First-principles data

Compound	Case	Theory	Remark	Result
bare Cu(111) surface	reaction Mo(MeCp)(CO)2(NO) → C8H6MoNO3* + H* (by C-H scission; Mo(MeCp)(CO)2(NO) = dicarbonyl(methylcyclopentadienyl)(nitrosyl)molybdenum), 0.88 nm² surface unit cell	r2SCAN+rVV10	-	d_TS(C–H) of the bond cleaved in the reaction 1.66 Å; lower bound on ν_imag of the transition state 819 1/cm
bare TiN(100)	reaction CHO2* → H* + CO2 at a full inhibitor layer of HCOOH (bound by HCOOH → CHO2* + ½ H2; 5.6 per nm²), 1.78 nm² cell	r2SCAN+rVV10	-	d_TS(C–H) of the bond cleaved in the reaction 2.03 Å; shorter of the two scissile oxygen–titanium bond distances at the transition state 2.22 Å; oxygen–titanium distance in the transition state for the longer of the two such bonds broken in the reaction 4.14 Å; lower bound on ν_imag of the transition state 318 1/cm; E_a(with ZPE) − E_a(without ZPE) -0.17 eV
bare Ru(101̄0) surface	reaction BuSH → C4H9S* + H* (by C-H scission; BuSH = butanethiol), 0.92 nm² surface unit cell	r2SCAN+rVV10	its electronic state is in doubt; r2SCAN+rVV10's magnetism here may be an artefact	d_TS(C–H) of the bond cleaved in the reaction 1.53 Å; lower bound on ν_imag of the transition state 957 1/cm
bare Mo(110)	reaction SiMe3(NHSiMe3) → C6H18NSi2* + H* (by C-H scission; SiMe3(NHSiMe3) = hexamethyldisilazane), 1.12 nm² cell	r2SCAN+rVV10	-	d_TS(C–H) of the bond cleaved in the reaction 1.44 Å; lower bound on ν_imag of the transition state 1024 1/cm
bare W(110) surface	reaction hexyne → C6H9* + H* (by C-H scission; hexyne = 3-hexyne), 1.13 nm² surface unit cell	r2SCAN+rVV10	-	d_TS(C–H) of the bond cleaved in the reaction 1.64 Å; lower bound on ν_imag of the transition state 974 1/cm; ZPE correction to the transition-state energy, relative to the separated reactants -0.18 eV
H-covered GaN(0001) surface	reaction CH3(g) + H* → CH4(g) (abstraction by a radical) at a surface Ga atom, H on 3 of every 4 surface atoms, 1.05 nm² slab cell	r2SCAN+rVV10	-	d(C–H) at the TS (bond formed) 1.79 Å; TS bond length of the Ga–H bond that is cleaved 1.77 Å; lower bound on ν_imag at the transition state 653 1/cm
H-covered Si(110)	reaction CH3(g) + H* → CH4(g) (abstraction by a radical) at a surface Si atom, 1.25 nm² cell	r2SCAN+rVV10	-	TS bond length of the new C-H bond 1.85 Å; TS bond length of the scissile Si-H bond 1.56 Å; lower bound on the magnitude of the TS imaginary frequency 345 1/cm
otherwise hydrogen-covered silicon (110) surface	reaction CH3* + H* → CH4(g) (recombinative desorption) at two top atoms that surface each other across a trough (Ge-CH3 and Ge-H), surface cell area 1.25 nm²	r2SCAN+rVV10	-	d(C–H) at the TS (bond formed) 1.35 Å; TS bond length of the Ge–C bond that is cleaved 2.27 Å; TS bond length of the Ge–H bond that is cleaved 2.02 Å; lower bound on ν_imag at the transition state 1225 1/cm